Calculated properties

Within r2SCAN, SrIrZn₂ in #160 (biaxially strained by -4.5% in the (0001) plane) is found to have a density of states within about 0.2 eV of the Fermi energy of 0.389 states/eV per atom, an average Fermi velocity of 4.213 10⁵ m/s, an elastic strain energy of 63.19 meV/atom and an average of the two in-plane principal stresses (tension taken as positive) of -10.14 GPa.
alpha-Ti ([11-20] axis strained by +1%, remaining dimensions unchanged) was studied in GFN1-xTB (tight binding) (remark: without LO-TO splitting), where its top zone-centre optical mode equals 304 1/cm.
ZnCN₂ in #166 (biaxially strained by -0.8% in the (11-20) plane) was studied in PET-MAD-S 1.6 (machine-learned potential), where its elastic strain energy equals 1.114 meV/atom and its average of the two in-plane principal stresses (tension taken as positive) equals -2.166 GPa.
Within r2SCAN, W₁₀AgAu in #12 (constrained to the Ta₁₀AgAu lattice) (remark: without LO-TO splitting) is found to have a top zone-centre optical mode of 175 1/cm.
Within PBEsol, ordered Sr₀.₂₅Ca₀.₇₅Ge in #8 is found to have a density of states within about 0.2 eV of the Fermi energy of 0.434 states/eV per atom.
Sr₂PtAuZn₂Si₄ in #21 was studied in OFR2, where its density of states within about 0.4 eV of the Fermi energy equals 0.276 states/eV per atom.
Ta2MoCo in P4/mmm was studied in HSE06, where its wavenumber of the lowest-lying optical phonon at the Brillouin zone centre (negative if imaginary) equals 89.63 1/cm.
TlF in #129 (under 1 GPa) was studied in r2SCAN+rVV10, where its calculated E_g equals 2.99 eV.
Ag₂GeTe₃ in #44 was studied in PET-OMat-S (machine-learned potential), where its wavenumber of the lowest-lying optical phonon at the Brillouin zone centre (negative if imaginary) equals 27.46 1/cm.
Within r2SCAN, HfRu₂In in #123 is found to have a volume of 16.5 Å³ per atom.
Within r2SCAN-L, La2Ir2Ni in C2/m is found to have a density of states within about 0.4 eV of the Fermi energy of 0.646 states/eV per atom.
Zn₃Hg₃SeTe₅ in #25 was studied in PBEsol, where its G_VRH equals 17.67 GPa, its Young's modulus (Voigt–Reuss–Hill average) equals 47.12 GPa, its isotropic Poisson ratio (VRH) equals 0.333, its longitudinal wave speed c_L in a polycrystal equals 3.186 km/s, its transverse wave speed c_T in a polycrystalline solid equals 1.593 km/s and its Θ_D (elastic) equals 171.0 K.
MnFe₂Al₂In in #139 was studied in MACE-MPA-0 (machine-learned potential) (remark: doubtful: it relaxed to a cell whose proportions differ from the given one's by over 8%), where its E_form equals -0.06 eV per atom.
VW₂CN₂ in #5 (under 5 GPa) was studied in HSE06, where its volume equals 9.5 Å³ per atom.
Within HSE06, KRb₂Ag₃Sb₂ in #166 is found to have a calculated E_g of 1.83 eV.
Within BEEF-vdW, Pb₂Sb₂O₄BrCl in #38 (uniaxial [001] strain of +0.8%) is found to have an elastic strain energy of 0.081 meV/atom and a uniaxial normal stress (compression negative) of 0.287 GPa.
Within rev-vdW-DF2, Pb₄SnS₃Se₂ in #44 is found to have a volume of 28.5 Å³ per atom.
Within PBEsol, TaMo₃CN₃ in #156 is found to have a density ρ of 8.943 g/cm3, a mean NN distance of 1.951 Å, a unit-cell edge length a of 3.065 Å, a lattice constant c of 11.93 Å and a Mo-site bond length averaged over the 4 nearest neighbours of 2.018 Å.
Ti₂CN in #156 was studied in rev-vdW-DF2, where its density of states within about 0.4 eV of the Fermi energy equals 0.317 states/eV per atom.
Within PET-OMat-S (machine-learned potential), Pb6Se4S in C2 is found to have a bulk modulus B of 32 GPa.
Na₃AlAs₂ in #72 was studied in r2SCAN, where its volume equals 24.1 Å³ per atom.
Within HSE06, CsIO₃ in #160 (remark: without LO-TO splitting) is found to have a top zone-centre optical mode of 804 1/cm.
Within LDA, CuInGa₄S₈ in #111 is found to have a calculated E_g of 0.72 eV.
BaCaPt₂O₆ in #38 was studied in HSE06, where its calculated E_g equals 2.72 eV.